Computed values

Ag2GaBO4 in I-4, biaxial ε_∥ = +1.5%, (001) plane
functional: HSE
calculated band gap: 2.01 eV

HfSn2Te6 in P-3m1, biaxial ε_∥ = +2%, (0001) plane
functional: r2SCAN+D3(BJ)
calculated band gap: 0.00 eV

TiZr2Se3S3 in P1, on the lattice of HfZr2Se3S3
functional: HISS
calculated band gap: 1.47 eV

Y4N2Br5Cl in Cm
functional: HSE
calculated band gap: 3.02 eV

SrLaZn2Ga2 in P-3m1
functional: HISS
calculated band gap: 0.00 eV

Sr2PN in Cm
functional: r2SCAN+SOC
calculated band gap: 0.00 eV

AlCo3Ge2 in P6/mmm, constrained to the SnCo3Ge2 lattice
functional: HSE03
calculated band gap: 0.00 eV

MgIn2GeN4 in I-4
functional: r2SCAN+rVV10
calculated band gap: 1.26 eV

LiNbO3-type ZnTiO3 in R3c
functional: HSE
calculated band gap: 4.57 eV
measured: ZnTiO3 (R-3): band gap 3.06 eV

VSnS2Se2 in P-3m1, +2% biaxial (0001) strain at constant perpendicular cell length
functional: HSE06+D3(BJ)
remark: doubtful
calculated band gap: 0.51 eV

rock-salt SrO in Fm-3m, +3.6% shear strain between [001] and [110]
functional: HSE
calculated band gap: 4.71 eV
measured: unstrained SrO (Fm-3m): band gap 5.77 eV

V2MoRe in F-43m, constrained to the V2MoCr lattice
functional: HSE
calculated band gap: 0.00 eV

BeHg3SeTe3 in R3m
functional: PBEsol+U
calculated band gap: 0.00 eV

Al2Pt in I4/mcm
functional: HSE
calculated band gap: 0.00 eV
measured: Al2Pt (Fm-3m): band gap 0 eV (a metal, no gap)

Cs2AgRhCl6 in P-3m1
functional: HSE
calculated band gap: 2.92 eV

PbSi7C8 in R3m
functional: HSE
calculated band gap: 0.80 eV

Ni2AuGa in Fm-3m
functional: PBEsol+DMFT
calculated band gap: 0.00 eV

MgTiTeO6 in P312
functional: PBEsol+SOC
calculated band gap: 2.29 eV

InSiTe3 in P-31m
functional: HSE06+D3(BJ)
calculated band gap: 0.77 eV

YIrSi3 in I4mm
functional: GGA-PBEsol
calculated band gap: 0.00 eV

Li2BiSbS4 in P2/m
functional: HSE
calculated band gap: 1.69 eV

MoPt2Co in P4/mmm
functional: HSE12s
calculated band gap: 0.00 eV

cesium hexafluoroiodate(V) (CsIF6) in R-3, biaxial ε_∥ = +1%, (10-10) plane
functional: HSE
calculated band gap: 5.30 eV

ordered CdGeAs0.5P1.5 in C2
functional: DD-r2SCANH
calculated band gap: 1.35 eV